## O diffusing along a symmetric Σ5 (210)[001] tilt boundary in BCC molybdenum
PBEsol results
remark: the same calculation in r2SCAN missed its lab check
E_seg relative to the most stable bulk Mo site (negative = bound): -2.63 eV